DFT results

We ran HSE06 on RhSr2O5 (No. 62) and found that its calculated minimum direct band gap is 1.59 eV.
When MnZrO4 (I41md) is calculated with HSE06, the calculated minimum direct band gap is 2.55 eV.
When ZnMgGe2As3P (No. 1) is calculated with HSE06, the calculated minimum direct band gap is 1.47 eV.
When GeBPO5 (No. 14) (NM calculation) is calculated with r2SCAN+rVV10, the calculated minimum direct band gap is 3.62 eV.
When SnBi2O6 (No. 163) is calculated with HSE06, the calculated minimum direct band gap is 2.54 eV.
When Sn2MgBaSe6 (No. 14) is calculated with r2SCAN, the calculated minimum direct band gap is 0.72 eV.
When calcite-type AlBO3 is calculated with HSE06, the calculated minimum direct band gap is 8.09 eV, the ρ is 3.61 g cm⁻³ and the decomposition energy ΔEd (compound minus competing phases) is 26 meV atom⁻¹.
We ran HSE06 on LiMnAs (P4/nmm) and found that its calculated minimum direct band gap is 1.82 eV.
We ran HSE06 on TlCs2GeTe4 (No. 5) and found that its calculated minimum direct band gap is 0.95 eV.
We ran r2SCAN on ZnMo2O5 (P3m1) and found that its calculated minimum direct band gap is 0.23 eV.
When Li4AsN3 (No. 73) is calculated with HSE06, the calculated minimum direct band gap is 4.49 eV.
We ran r2SCAN+rVV10 on SnGeO4 (Cmmm) and found that its calculated minimum direct band gap is 1.41 eV.
We ran r2SCAN+U on BaTi2O4 (P2/c) and found that its calculated minimum direct band gap is 1.34 eV.
When BeCd2Te3 (No. 144) is calculated with r2SCAN+rVV10, the calculated minimum direct band gap is 1.81 eV.
We ran HSE06 on Bi2LaCs3Se6 (No. 12) and found that its calculated minimum direct band gap is 2.60 eV.
When MoRuScZnBa4O12 (No. 59) is calculated with r2SCAN+U+rVV10, the calculated minimum direct band gap is 1.39 eV.
When CaLi4F6 (No. 123) is calculated with HSE06, the calculated minimum direct band gap is 9.23 eV.
When SnBiF5 (No. 61) is calculated with r2SCAN+rVV10, the calculated minimum direct band gap is 3.31 eV.
We ran r2SCAN on Sr3C4Te (No. 71) and found that its calculated minimum direct band gap is 2.20 eV.
When MoNb2O6 (No. 60) is calculated with r2SCAN, the calculated minimum direct band gap is 0.45 eV.
When Zn3Cu2S4 (No. 8) is calculated with r2SCAN+rVV10, the calculated minimum direct band gap is 0.82 eV.
When Al3MnPS4 (No. 156) is calculated with HSE06, the calculated minimum direct band gap is 0.08 eV.
When W3Zn7O13 (No. 1) (NM calculation) is calculated with r2SCAN, the calculated minimum direct band gap is 0.83 eV.
We ran r2SCAN+U+rVV10 on NbFeO2F4 (No. 1) and found that its calculated minimum direct band gap is 2.94 eV.
We ran HSE06 on Sn2AlIr3Ta3Li (No. 44) and found that its calculated minimum direct band gap is 1.76 eV and its calculated Eg^SOC is 1.35 eV.
When Ti5Zr3Fe3Li4Na9O27 (No. 1) is calculated with HSE06, the calculated minimum direct band gap is 3.33 eV.
We ran r2SCAN+rVV10 on RbBa2BiTe (Pnma) and found that its calculated minimum direct band gap is 1.18 eV.
When VCrO4 (No. 9) is calculated with r2SCANh, the calculated minimum direct band gap is 2.00 eV, the ρ is 4.63 g cm⁻³ and the decomposition energy ΔEd (compound minus competing phases) is 55 meV atom⁻¹.
When TiO6C2 (No. 2) is calculated with r2SCAN+rVV10, the calculated minimum direct band gap is 3.55 eV.
When Cr4SeS5 (C2) is calculated with HSE06, the calculated minimum direct band gap is 0.82 eV.
We ran r2SCAN on Ba2GaSe3 (C2/c) and found that its calculated minimum direct band gap is 2.22 eV.
When VMnSiO4 (No. 62) is calculated with r2SCAN+U, the calculated minimum direct band gap is 2.24 eV.